DFT results

## 4H-SiC [P6$_{3}$mc, #186], Sc at the Si position neighboring a C-on-Si antisite defect, 4H polytype, charge 0, spin 1/2, on the hexagonal site of Si and the quasi-cubic site of Si, about Cs symmetry, nucleus: C with 1 C at 1.41 Å, 2 Si at 1.91 Å and 1 Sc at 2.23 Å, 3.31 Å from the atom with the most spin
r2SCAN on HSE06 geometries results
remark: in a test radical the isotropic part was over 25% off the all-electron value
isotropic ¹³C hyperfine coupling constant: 10.6 MHz
anisotropic ¹³C HFC A$_{aniso}$ (A∥ = A$_{iso}$ + 2A_aniso): 6.54 MHz

## C [Fd-3m, #227], divacancy (V2), charge -1, spin 1/2, about Cs symmetry, nucleus: C with 4 C at 1.54 to 1.55 Å, 5.3 Å from the atom with the most spin, mean of 2 alike
r2SCAN on HSE06 geometries results
remark: may be spin-contaminated; in a test radical the isotropic part was over 25% off the all-electron value
isotropic ¹³C hyperfine coupling constant: -29.2 MHz
anisotropic ¹³C HFC A$_{aniso}$ (A∥ = A$_{iso}$ + 2A_aniso): -3.96 MHz